Simulation summary

| formula | case | theory | remark | segregation energy at the most stable site, relative to a substitutional site in bulk CoSi2 (negative = favorable segregation) [eV] |
|---|---|---|---|---|
| Ni replacing Si at the Σ11 (113)[1-10] STGB in fluorite-structure CoSi2 | one solute atom per 0.94 nm² | r2SCAN | not checked against measurements | -1.45 |